DFT results

At the PBEsol level, the (11-20) surface of MgSc2O (R3m) (9.6 Å film) shows a WF of 3.2 eV. At the r2SCAN level, the (110) facet of NiRuSc₂ (Fm3̄m) (slab thickness = 8.9 Å) shows a WF of 4.0 eV. According to r2SCAN, Co3AuSn2 (P-3m1) has a ΔE_f of 0.2 eV atom⁻¹. According to r2SCAN, the (100) facet of IrSrTa (P4/nmm) (slab thickness = 6.8 Å) has a mean nearest-neighbor separation of 2.810 angstrom, a vertical distance between the film's topmost and bottommost nuclei of 4.821 angstrom and a shortest nearest-neighbor distance of 2.442 angstrom. At the r2SCAN+D3(BJ) level, a sheet of PtS₂Se₂Ta (Cm) (4L) shows a mean nearest-neighbor separation of 2.437 angstrom, an out-of-plane distance between the outermost atoms of 20.98 angstrom and a mean interlayer distance of 5.925 angstrom. At the r2SCAN level, Mo₃Ta₄W (Pmmm) shows a density of states N(E) averaged over approximately E_F ± 0.4 eV of 0.779 states/eV per atom. At the r2SCAN+rVV10 level, the (100) facet of Si₂Ta₂V (P4/mbm) (slab thickness = 12.9 Å) shows a calculated VBM–CBM gap of 0.0 eV. According to PBEsol+D3(BJ), the point defect Se_As in AsGaIn₂P₂ (P3̄m1) (1 out of 4) (remark: doubtful: it includes the strain energy of another functional's geometry) has a substitutional energy of -1.0 eV. At the r2SCAN level, the (112̄0) facet of NiS₆Ti₃ (R3̄) (slab thickness = 8.6 Å) shows a mean nearest-neighbor separation of 2.322 angstrom, a vertical distance between the film's topmost and bottommost nuclei of 8.436 angstrom and a shortest nearest-neighbor distance of 2.279 angstrom. At the r2SCAN level, Bi substituting for V in CV2 (P-3m1) (8.33% Bi) shows a density of states N(E) averaged over approximately E_F ± 0.4 eV of 0.516 states/eV per atom. At the PBEsol level, the point defect Sc_Ga× in CoGaSc₂ (Fm3̄m) (supercell of 32 atoms) (remark: not the ground state) shows a density of states N(E) averaged over approximately E_F ± 0.4 eV of 0.776 states/eV per atom, a net spin magnetization integrated over the cell of 0.000 μ_B and a maximum local spin moment of 0.000 μ_B. According to PBEsol, the (112̄0) facet of Al₄AsPSb₂ (P3m1) (slab thickness = 8.3 Å) has an electron affinity χ of 4.0 eV. According to PBEsol, the point defect Nb_Au× in Au₂Nb₂V (I4/mmm) (pure-element reservoirs, 25-atom supercell) has a formation energy E_f of 1.0 eV. At the r2SCAN level, GePd₃PtSi₂SnZr₄ (Cm) shows an electron band mass of 0.65 m_e. At the r2SCAN level, the (010) facet of Mo₄NbW (Cmm2) (slab thickness = 6.7 Å) shows a WF of 4.8 eV. At the HISS level, the (100) surface of Sr4Sb2N (I4/mmm) (12.6 Å film) shows a calculated VBM–CBM gap of 0.0 eV.